Calculated properties

Task: estimate the DFT (PBEsol) result for Mo substituting for Sn in L12 Pt3Sn (Pm-3m) (1 in 8).
Answer: substitution energy 1.3 eV

Q: What does r²SCAN+rVV10 give for a sheet of CaTlSCl (R3m) (2 layers)?
A: The mean electron mass is 0.90 m_e.

Task: estimate the DFT-LDA result for a Ta_Hf center in 1T-HfTe2 (substituted fraction x = 1/9).
Answer: density of states within about 0.4 eV of the Fermi level 0.349 states/eV per atom

Q: What does HISS give for CoNdGe2 (Cmcm, No. 63)?
A: The net moment is 1.0 μB/atom.

Q: What does r2SCAN meta-GGA give for a V_Zn^0 center (site 3 of 3) in Zn3CdMg3O7 (Cm, No. 8) (28-atom simulation cell)?
A: The net spin moment of the cell is 2 μB and the largest spin moment on one atom is 0.536 μB.

Q: What does HSE06+D3(BJ) give for a neutral Cu interstitial in MoVS3Se (Pmm2) (24-atom cell)?
A: The density of states within about 0.4 eV of the Fermi level is 0.293 states/eV per atom.

Task: estimate the HSE06 hybrid DFT result for RbH2SeI (Pmma, No. 51).
Answer: lattice constant a 10.25 Å, lattice constant b 5.197 Å and lattice constant c 6.666 Å

Q: What does r²SCAN+rVV10 give for a Zn_Sn center in SnAl5CaBa4 (P-6m2, No. 187) (substituted fraction x = 1/4)?
A: The density of states within about 0.4 eV of the Fermi level is 0.382 states/eV per atom.